## Sr2CaZn2P4 (C2/m)
r2SCAN50 results
remark: doubtful: it includes the strain energy of another functional's geometry
alloy formation enthalpy from the C2/m parent compounds Sr3Zn2P4 and Ca3Zn2P4: -13.17 meV atom⁻¹